First-principles data

Compound & Case & Theory & Remark & Result \\
\hline
SiH3OCH(CH3)2* decomposition to SiH2OCH(CH3)2* + H* on the Si termination of C49-TiSi2(021) in the a < c < b cell setting & - & rev-vdW-DF2 & this method missed its lab check; the barrier may be too low, as DFT didn't follow the whole path & intrinsic activation energy of the surface step, from the adsorbed reactant 0.16 eV; transition-state energy relative to the gas-phase reactant -0.43 eV \\
*CH2N → *CH2 + *N on the Al/Rh-terminated RhAl(110) facet & - & rev-vdW-DF2 & this method missed its lab check & intrinsic activation energy of the surface step, from the adsorbed reactant 2.19 eV \\
reaction BN(C(CH3)(NCH(CH3)2))(CH(CH3)2)* → iPr-amd* + B* on Co(0001) & iPr-amd: N,N'-diisopropylacetamidinate & r2SCAN+rVV10//rev-vdW-DF2 & the same calculation in rev-vdW-DF2 missed its lab check & intrinsic activation energy of the surface step, from the adsorbed reactant 1.90 eV \\
cyclo[CCCHCHCH]* → CCHCHCHC* on Al-terminated Al3Ti(110) & - & rev-vdW-DF2 & this method missed its lab check & intrinsic activation energy of the surface step, from the adsorbed reactant 0.56 eV \\
dissociation step *HCOOH → *HCO + *OH on F/Mo(110) with 7.1 F atoms per nm² already on the surface & cell cross-section 1.12 nm^2 & RPBE//rev-vdW-DF2 & the layer rearranges into a higher form than its reference, and a lower one may exist; the barrier may be too high, as the path starts above the reactants' lowest state & intrinsic activation energy of the surface step, from the adsorbed reactant 0.40 eV; activation energy of the reverse reaction from the separately adsorbed products 1.50 eV \\
reaction SiN(CH3)2* → N(CH3)2* + Si* on Si-terminated IrSi(011) (axes b < a < c) & - & optB88-vdW//rev-vdW-DF2 & the same calculation in rev-vdW-DF2 missed its lab check & intrinsic activation energy of the surface step, from the adsorbed reactant 0.25 eV \\
the reaction Ru(CH2CHCH2)2(cod)* → Ru(CH2CHCH2)(cod)* + CH2CHCH2* on Ru(0001) & cod: 1,5-cyclooctadiene & r2SCAN+rVV10//rev-vdW-DF2 & the same calculation in rev-vdW-DF2 missed its lab check; it probably has a faster way to split; only an estimate, as no saddle converged & intrinsic activation energy of the surface step, from the adsorbed reactant 0.46 eV; transition-state energy relative to the gas-phase reactant -1.43 eV \\
H-transfer step from adsorbed SiH3OH to the W(110) surface, SiH3OH* → SiH2OH* + H* & - & rev-vdW-DF2 & this method missed its lab check; it probably has a faster way to split & intrinsic activation energy of the surface step, from the adsorbed reactant 0.03 eV; transition-state energy relative to the gas-phase reactant -2.80 eV \\